Computed values

the reaction Ti(NH3)Br3* → Ti(NH3)Br2* + Br* on N/Ti-terminated TiN(100) by RPBE//rev-vdW-DF2 (remark: this method puts whole depositions too far uphill) -> reaction energy with each species adsorbed separately 0.34 eV
aqueous [Sr(OH)2(H2O)6], distorted square antiprismatic, singlet by B3LYP-D4/C-PCM with no outer waters -> d(Sr–OH) 2.488 Å, minimum Sr–O(H2O) bond distance 2.638 Å, length of the longest strontium–water bond 2.882 Å
NiCl2(10-14) slab, reaction Ni(CNCH3)2* + 2 Cl* → Ni vacancy + NiCl2(CNCH3)2(g) at a top Ni atom (originally bonded to 5 Cl), 1.44 nm² supercell by RPBE//r2SCAN+rVV10 (remark: not checked against measurements; another spin state is close in energy) -> ΔE_des of the etch product -0.25 eV
amorphous SiO2 surface with an OH density of 4.1 nm⁻², Mo(CO)6 adsorbed, surface cell area 1.45 nm² by ωB97M-V//r2SCAN+rVV10 (remark: not checked against measurements; one patch of a glass that a learned potential made; the slab has a lower form) -> E_ads of the molecule (negative = bound) -0.78 eV
Si-site S at the (011) twin boundary in NiSi (MnP structure type), one impurity atom per 0.66 nm² by DFT-PBEsol (remark: not checked against measurements) -> Rice-Wang embrittlement energy per solute atom, signed negative for embrittlers and positive for cohesion enhancers, solute at its lowest-energy site on either fracture surface -1.73 eV
the reaction NH3* → NH2* + H* on Mo(110) precovered with 7.1 CO per nm², 1.12 nm² cell by rev-vdW-DF2 (remark: not checked against measurements) -> reaction energy with each species adsorbed separately -0.34 eV
underdense amorphous InGaZnO4 of density 4.75 g/cm³, Zn atom (bonded to 4 O; 2.56 Å from the defect) at an O vacancy holding one H (charge +1; as H on metal; the missing O was bonded to 2 Ga and 1 Zn; nearest metals Zn at 2.0 Å, Ga at 2.5 Å, Ga at 3.3 Å, In at 3.6 Å and In at 3.7 Å) by DFT (r2SCAN) (remark: not checked against measurements; a learned potential made the glass; includes a lasting rearrangement of the glass; without the cell's charged background, about 0.2 eV higher per unit of positive charge; with the core hole its sign may differ) -> initial-state chemical shift of the Zn 1s binding energy from its mean in the defect-free film 0.17 eV, Zn 1s BE shift (initial state only, same atom, defective minus pristine) -0.25 eV
gas-phase reaction BMe2(Me-amd) → BMe2 + Me-amd, Me-amd: N,N'-dimethylacetamidinato by PBE0-D3(BJ) (remark: not checked against measurements) -> enthalpy of bond dissociation at 298 K 488.7 kJ/mol, reaction entropy at a temperature of 298 K and a pressure of 1 bar 198 J/(mol K)
W5Si3 (I4/mcm), off-center N on Si's site, the 8h Si site by DFT (r2SCAN) (remark: another form has nearly the same energy) -> relaxation volume in a 192-site supercell -0.7 Å3, shortest defect–W distance 2.01 Å, distance of the N defect atom from the centre of its site 0.95 Å, Bader charge of the N defect atom -1.39 e
the gas-phase dissociation pyrazine → C4H3N2 (SMILES [c]1cnccn1) + H by B2GP-PLYP-D3(BJ)//ωB97X-D3(BJ) (remark: not checked against measurements) -> BDE at 0 K 4.55 eV
H-terminated Si(100)-(2×1) (one H per dimer atom), surface Si atom (bonded to H and 2 Si, and to C of the adsorbate; 0.1 Å above the adsorbate-free surface's top heavy atom) beside reacted CF3COOH (inserted into a surface Si-Si bond), coverage = 0.85/nm2 by PBEsol ΔSCF on r2SCAN+rVV10 geometries (remark: other products may be lower) -> silicon 2p3/2 ionisation energy referred to the adsorbate-free surface's vacuum level after calibration against a single measured line 104.52 eV, XPS chemical shift of Si 2p3/2 from the substrate component 0.53 eV
W (tungsten) (Im-3m), randomly distributed C interstitials, 12.0 defects per 100 lattice sites by r2SCAN on PBEsol geometries -> electronic density of states at the Fermi energy, N(EF) 0.49 states/(eV atom)
H2O adsorbate on the clean (0001) surface of cobalt, non-dissociative adsorption, θ = 1.19 nm⁻² by r2SCAN+rVV10 -> net charge of the adsorbed species by Bader partitioning 0.02 e, adsorption-induced work function change -0.68 eV, absolute net spin population of the adsorbate from Hirshfeld analysis 0.02 Bohr magnetons
single gas-phase pair of neutral As and Rb atoms, lowest-energy electronic solution found, interaction potential in units of the bare nucleus–nucleus Coulomb energy by scalar-relativistic r2SCAN (remark: not checked against measurements) -> screening function Φ(R = 0.7 Å) 0.0244, screening function Φ(R = 0.8 Å) 0.0167, screening function Φ(R = 0.9 Å) 0.0120, screening function Φ(R = 1 Å) 0.00878, screening function Φ(R = 1.1 Å) 0.00649, screening function Φ(R = 1.2 Å) 0.00477
sphalerite-type GaN with Sc occupying 4.17% of the cation sublattice, 0 GPa, Ga46Sc2N48 quasirandom supercell, single configuration by DFT (r2SCAN) -> lattice parameter a 4.515 Å
bare (10-10) face of AlN, Si atom (in C4H12NSi; bonded to 2 C and N, and to N of the surface) of reacted SiMe2(NMe2)2 (split into C4H12NSi (on Al and N) and C2H6N (on Al)), coverage = 1.08/nm2 by r2SCAN on r2SCAN+rVV10 geometries (remark: other products may be lower) -> atoms-in-molecules (AIM) charge on Si in the ground state 2.87 e, final-state Bader charge of Si, including the core-hole charge 2.18 e, gain in QTAIM electron population of the adsorbate due to the core hole (exaggerates the charge transfer) 0.39